When a neutral Ag interstitial in Sr2Pd3AgBi4 in P-4m2 (30-atom cell, from the pure elements) is calculated with BEEF-vdW (remark: doubtful: it includes the strain energy of another functional's geometry), the formation energy is 1.14 eV. We ran r²SCAN+rVV10 on the ZnCo2Ge (110) surface in No. 123 (4.0 Å slab) and found that its WF is 4.63 eV. We ran HISS on the Ga5AuTi6 (001) surface in No. 71 (17.7 Å slab) and found that its D(E) averaged from about 0.2 eV below to about 0.2 eV above EF is 0.525 states/eV per atom. We ran r2SCAN meta-GGA on ordered Sc2Te0.25S0.75 in No. 107 and found that its mean atomic volume is 21.9 A^3/atom. When a germanium dopant on a carbon site (Ge_C) in InTi4SiC2 in No. 187 (1-in-8 replacement) is calculated with HSE06 hybrid DFT (remark: doubtful: it includes the strain energy of another functional's geometry), the substitution energy E_sub is 4.08 eV. When ordered Al0.5Ga0.5N in No. 8 is calculated with SevenNet-l3i5+D3(BJ) (machine-learned potential), the mean atomic volume is 10.9 A^3/atom. When a potassium dopant on a lanthanum site (K_La) in AuLaSi in No. 187 (1-in-8 replacement) is calculated with DFT (PBEsol), the D(E) averaged from about 0.4 eV below to about 0.4 eV above EF is 0.653 states/eV per atom. When Mn2Ge in No. 194 is calculated with r²SCAN+SOC, the D(E) averaged from about 0.2 eV below to about 0.2 eV above EF is 0.445 states/eV per atom, the maximum local spin moment is 3.135 μB and the largest absolute orbital contribution to an atom's magnetic moment is 0.016 μB. We ran DFT-LDA on the BiZnTi (100) surface in No. 139 (12.5 Å slab) (remark: doubtful: it includes the strain energy of another functional's geometry) and found that its surface energy σ is 1.41 J/m². We ran PET-MAD-S 1.6 (machine-learned potential) on a carbon dopant on a nitrogen site (C_N) (next to 3 Mo and 3 V) in Mo2VTiN4 in No. 187 (1-in-16 replacement) and found that its substitution energy E_sub is 1.38 eV. When Cs3Cl2Br in P-3m1 is calculated with r2SCAN meta-GGA, the calculated largest gap near EF is 5.079 eV and the calculated energy gap between occupied and unoccupied states is 5.079 eV. We ran optB88-vdW on neutral phosphorus on the antimony site (P_Sb) in AlInPSb in No. 156 (supercell size: 36 atoms, reference: pure elements) (remark: doubtful: it includes the strain energy of another functional's geometry) and found that its formation energy is -0.98 eV. When the (110) surface of V2Cr2GaSe8 in Imm2 (10.1 Å film) is calculated with r²SCAN+rVV10, the maximum local spin moment is 2.996 μB. We ran r2SCAN meta-GGA on CoCu3In6 in P3m1 and found that its lattice constant a is 4.477 angstrom and its unit-cell edge length c is 10.69 angstrom. When Zr4CN in I41md is calculated with r2SCAN meta-GGA, the mean atomic volume is 16.6 A^3/atom. We ran WC on Cd4HgS5 in Imm2 and found that its mean atomic volume is 25.1 A^3/atom.